DFT results

With HSE06 on r2SCAN geometries, we obtain for an O atom (bonded to 2 In and 1 Zn; to 2 In, 1 Ga and 1 Zn without the defect; 3.63 Å from the defect) at an O vacancy holding one H (charge -1; as H on metal; the missing O was bonded to 2 Ga and 1 Zn; nearest metals Zn at 1.5 Å, Ga at 1.7 Å, Ga at 2.1 Å, In at 3.3 Å and In at 3.8 Å) in amorphous InGaZnO4 with a low mass density of 5.24 g cm⁻³ (remark: such values missed their lab check; a learned potential made the glass; metals trap two of the electrons, and in HSE06 such forms are almost never as stable as charge +1) a ¹⁷O quadrupolar coupling constant C_Q of 3.55 MHz.